First-principles data

Task: estimate the r2SCAN+rVV10 result for CdRb$_6$Br$_8$F$_{32}$ (space group P422, #89).
Answer: mass density 3.62 g/cm3, E$_{compound}$ − E$_{competing}$ phases 23 meV atom⁻¹ and E$_{coh}$ 2.66 eV atom⁻¹

Task: estimate the r2SCAN+D4 result for PtBiI (space group P4/nmm, #129).
Answer: mass density 10.26 g/cm3, E$_{compound}$ − E$_{competing}$ phases 88 meV atom⁻¹ and DOS at E$_F$ 0.29 per eV per atom